Simulation summary

[r2SCAN+rVV10] single Rh adatom at a type-A step edge (square microfacet) of Ir(111): dNN(Ir) at the step foot = 2.54 angstrom, Bader partial charge at the base of the step = 0.10 e, absolute Hirshfeld spin moment at the foot of the step = 0.00 μ_B
[r2SCAN+rVV10] one molybdenum adatom on a 1×1 commensurate iridium overlayer two atomic layers thick on Ru(0001) (remark: the program warned about an electronic state; the added element's arrangement is assumed): nearest-neighbour distance to Ir at the preferred adsorption site = 2.34 angstrom, had at the global-minimum site (zero at the clean surface's outermost atom) = 1.74 angstrom, Bader charge at the most stable site = 0.85 e, absolute Hirshfeld spin moment of the adatom at its most stable site = 0.00 μ_B, ΔE(hcp − fcc) = -0.271 eV
[DFT-PBEsol] one molybdenum adatom on a 1×1 commensurate iridium overlayer two atomic layers thick on Rh(111) (remark: the added element's arrangement is assumed): nearest-neighbour distance to Ir at the preferred adsorption site = 2.35 angstrom, had at the global-minimum site (zero at the clean surface's outermost atom) = 1.80 angstrom, Bader charge at the most stable site = 0.76 e, absolute Hirshfeld spin moment of the adatom at its most stable site = 0.00 μ_B, ΔE(hcp − fcc) = -0.202 eV